Computed values

Compound; Symmetry; Theory; Result
Sc3NbO; Pm-3m; r2SCAN; "ρ 4.66 g/cm^3; formation energy ΔEcp relative to the most competing phases 127 meV/atom; E_coh 5.43 eV atom⁻¹; total DOS at the Fermi energy 0.88 per eV per atom"
BaZn(CO₃)F₂; P6₃/m, No. 176; r2SCAN; "ρ 4.99 g/cm^3; formation energy ΔEcp relative to the most competing phases -21 meV/atom; E_coh 5.25 eV atom⁻¹"
Ti₃SiO₈; P4̄3m, No. 215; r2SCAN; "ρ 4.59 g/cm^3; formation energy ΔEcp relative to the most competing phases 166 meV/atom; E_coh 6.54 eV atom⁻¹"
Zr₅Se₈; Cm, No. 8; r2SCAN+rVV10; "ρ 5.89 g/cm^3; formation energy ΔEcp relative to the most competing phases 78 meV/atom; E_coh 5.48 eV atom⁻¹; total DOS at the Fermi energy 0.45 per eV per atom"